Simulation summary

crystal, symmetry, functional, remark, mixing enthalpy with respect to P4/mmm RuNi2Al3 and P4/mmm RuNi2Ge3 [meV atom⁻¹]
Ru2Ni4AlGe5, I4/mmm, SOGGA, doubtful: the cell and its end members may not have kept one structure, -9.426
Ru2Ni4Al3Ge3, "I4/mmm, No. 139", SevenNet-0 (machine-learned potential), doubtful: the cell and its end members may not have kept one structure, -8.258
RuNi2Al2Ge, "I4/mmm, No. 139", r²SCAN, doubtful: the cell and its end members may not have kept one structure, -15.31